The Mg(In) defect in bixbyite In2O3 in Ia-3, No. 206 (-1 charge state, on the C2 indium site) was studied in DFT (r2SCAN), where its on-site force constant of Mg (softest direction) equals 6.4 eV/Å², its on-site force constant of Mg (intermediate direction) equals 8.2 eV/Å² and its on-site force constant of Mg (stiffest direction) equals 8.7 eV/Å².
The Mg(Ga) defect in GaAs (defect charge of -1) was studied in DFT (PBEsol), where its on-site force constant of Mg (in any direction) equals 7.2 eV/Å².
The Mg(In) defect in ZnInGaO4 in R3m, No. 160 (ordered approximant, net defect charge -1 e) was studied in hybrid DFT (HSE06), where its on-site force constant of Mg (softest direction) equals 5.8 eV/Å², its on-site force constant of Mg (intermediate direction) equals 9.1 eV/Å² and its on-site force constant of Mg (stiffest direction) equals 9.1 eV/Å².
The Mg(i) defect in AlN (defect charge of +2) was studied in DFT (PBEsol), where its on-site force constant of Mg (softest direction) equals 15.7 eV/Å², its on-site force constant of Mg (intermediate direction) equals 21.7 eV/Å² and its on-site force constant of Mg (stiffest direction) equals 21.7 eV/Å².
Within DFT (PBEsol), the Mg(i) defect in Si (defect charge of +2) is found to have an on-site force constant of Mg (in any direction) of 8.4 eV/Å².
Within DFT (PBEsol), the Mg(i) defect in β-Si3N4 (defect charge of +2) (remark: rough, as an atom is too loosely held to be harmonic) is found to have an on-site force constant of Mg (softest direction) of 1.7 eV/Å², an on-site force constant of Mg (intermediate direction) of 6.6 eV/Å² and an on-site force constant of Mg (stiffest direction) of 6.6 eV/Å².
Within DFT (PBEsol), Mg on Si's site in 3C-SiC in F-43m (charge -2) is found to have an on-site force constant of Mg (in any direction) of 14.1 eV/Å².
Within DFT (r2SCAN), the Mg(i) defect in InP (defect charge of +2) is found to have an on-site force constant of Mg (in any direction) of 6.3 eV/Å².
Mg on Ga's site in zinc-blende GaP in F-43m (charge -1) was studied in hybrid DFT (HSE06), where its on-site force constant of Mg (in any direction) equals 8.4 eV/Å².
Mg on Al's site in zinc-blende AlP in F-43m (charge -1) was studied in hybrid DFT (HSE06), where its on-site force constant of Mg (in any direction) equals 7.8 eV/Å².
The Mg(Zn) defect in ZnO (uncharged) was studied in hybrid DFT (HSE06), where its on-site force constant of Mg (softest direction) equals 12.6 eV/Å², its on-site force constant of Mg (intermediate direction) equals 13.8 eV/Å² and its on-site force constant of Mg (stiffest direction) equals 13.8 eV/Å².
The Mg(Zn) defect in ZnSe (uncharged) was studied in DFT (r2SCAN), where its on-site force constant of Mg (in any direction) equals 6.9 eV/Å².